Simulation summary

When tetragonal HgNa2S4Si in I-42m (-4.5% strain applied along the [110] axis) is calculated with PET-OMAD-S (machine-learned potential), the E_strain is 9.463 meV/atom and the uniaxial stress (tension positive) is -2.810 GPa.

When trigonal ordered Si0.5Ge0.25Sn0.25 in P3m1 (-3% biaxial strain in (10-10), no Poisson relaxation) is calculated with GFN1-xTB (tight binding), the E_strain is 25.66 meV/atom and the half-trace of the in-plane stress tensor (compression negative) is -5.900 GPa.

When CdI2-type nickel(IV) oxide (+1.5% strain applied along the [1-100] axis) is calculated with PET-MAD-S 1.6+D3(BJ) (machine-learned potential), the E_strain is 2.266 meV/atom and the uniaxial stress (tension positive) is 4.807 GPa.

When cassiterite (stannic oxide) (+2.4% strain applied along the [100] axis) is calculated with rigid-ion Morse (force field), the E_strain is 3.857 meV/atom and the uniaxial stress (tension positive) is 4.369 GPa.

We ran r²SCAN50 on InGa4P3Sb2 in R3m (+3% biaxial strain in the (0001) plane) and found that its E_strain is 22.57 meV/atom and its half-trace of the in-plane stress tensor (compression negative) is 4.761 GPa.

We ran r²SCAN+SOC on rhombohedral BaLa2O6Sn in R3 (-1.5% strain applied along the [0001] axis) and found that its E_strain is 0.810 meV/atom and its uniaxial stress (tension positive) is -1.015 GPa.

When rhombohedral ordered Cd0.5Zn0.5S in R3m ([0001]–[11-20] shear strain: +1.5%) is calculated with PET-OMat-S (machine-learned potential), the E_strain is 0.332 meV/atom and the shear stress is 0.303 GPa.

When tetragonal Al3As2N in I-4m2 (+1.5% strain applied along the [110] axis) is calculated with DFT-PBEsol, the E_strain is 1.439 meV/atom and the uniaxial stress (tension positive) is 1.778 GPa.

We ran rigid-ion Morse (force field) on orthorhombic Ca2SnO4 (dicalcium stannate) in Pbam (-1.5% isotropic strain within the (001) plane) and found that its E_strain is 4.721 meV/atom and its half-trace of the in-plane stress tensor (compression negative) is -3.883 GPa.

When monoclinic Cd2Cs2SnTe4 in C2/m (-1% strain applied along the [100] axis) is calculated with DFT-PBEsol, the E_strain is 0.425 meV/atom and the uniaxial stress (tension positive) is -0.372 GPa.

We ran r²SCAN+D3(BJ) on 1T-PtS2 in P-3m1 (+3.38% shear strain between [1-100] and [0001]) and found that its E_strain is 1.625 meV/atom and its shear stress is 0.800 GPa.

We ran Stillinger-Weber (force field) on CdZnHg2STe3 in Amm2 (-2.4% biaxial strain in the (001) plane, other dimensions held) and found that its E_strain is 11.69 meV/atom and its half-trace of the in-plane stress tensor (compression negative) is -2.727 GPa.

We ran r²SCAN+D3(BJ) on TiPtSSe3 in Pm (+1.5% biaxial strain in the (100) plane) and found that its E_strain is 4.469 meV/atom and its half-trace of the in-plane stress tensor (compression negative) is 2.230 GPa.

We ran DFT (LDA) on Mg2Zn3S4Te in R3m (-0.75% biaxial strain in the (0001) plane) and found that its E_strain is 0.940 meV/atom and its half-trace of the in-plane stress tensor (compression negative) is -0.926 GPa.

When orthorhombic Ca2SSe2Sn in Imm2 (+1.5% isotropic strain within the (001) plane) is calculated with rSCAN, the E_strain is 3.619 meV/atom and the half-trace of the in-plane stress tensor (compression negative) is 1.513 GPa.

When tetragonal ZnSnP2 (zinc tin diphosphide) in P-4m2 (+0.8% isotropic strain within the (001) plane) is calculated with PET-MAD-S 1.6 (machine-learned potential), the E_strain is 0.901 meV/atom and the half-trace of the in-plane stress tensor (compression negative) is 0.790 GPa.

When Mg6SeTe5 in R3 (+1% biaxial strain in the (10-10) plane) is calculated with DFT-PBEsol, the E_strain is 1.050 meV/atom and the half-trace of the in-plane stress tensor (compression negative) is 0.532 GPa.

When zinc-blende GaAs in F-43m (+0.75% shear strain between [110] and [001]) is calculated with DFT (LDA), the E_strain is 0.228 meV/atom and the shear stress is 0.425 GPa.

When alpha-lithia (+2.4% biaxial strain in (110), no Poisson relaxation) is calculated with r²SCAN-L, the E_strain is 6.428 meV/atom.

When dreyerite (bismuth orthovanadate) (-0.8% strain applied along the [100] axis) is calculated with DFT-PBEsol, the E_strain is 0.494 meV/atom and the uniaxial stress (tension positive) is -1.406 GPa.

We ran SevenNet-l3i5 (machine-learned potential) on PdNiGe in P4/nmm (+1% uniaxial strain along [001]) and found that its E_strain is 0.612 meV/atom and its uniaxial stress (tension positive) is 1.386 GPa.

We ran HSE12s on Pt6CdAg3 in Pm (+2.25% biaxial strain in the (010) plane) (remark: doubtful) and found that its E_strain is 15.74 meV/atom.

When rhombohedral Au2Pt3 in R-3m ([11-20]–[0001] shear strain: +1.5%) is calculated with EAM (force field), the E_strain is 0.571 meV/atom and the shear stress is 0.606 GPa.

We ran DFT-PBEsol on cubic perovskite potassium tantalum oxide ([110]–[001] shear strain: +3.6%) and found that its E_strain is 5.106 meV/atom and its shear stress is 3.591 GPa.